At the r2SCAN+rVV10 level, the reaction O-[C8H11O2Si]* + Hf(NMe2)4 → O-Hf(NMe2)3* + [C8H11O2Si]NMe2 (Hf(NMe2)4 = tetrakis(dimethylamido)hafnium) at a full inhibitor layer of trimethoxy(phenyl)silane (bound by SiPh(OMe)3 + H* → SiC8H11O2* + CH4O; 2.1 per nm²) on amorphous SiO2 film surface with an areal OH density of 4.1/nm² (surface cell area 1.45 nm²) (remark: one patch of a glass that a learned potential made; the slab has a lower form) shows a reacting Si-N distance at the transition state of 1.79 Å, a reacting Hf-O distance at the transition state of 2.87 Å, a reacting Si-O distance at the transition state of 2.27 Å and a reacting Hf-N distance at the transition state of 2.49 Å.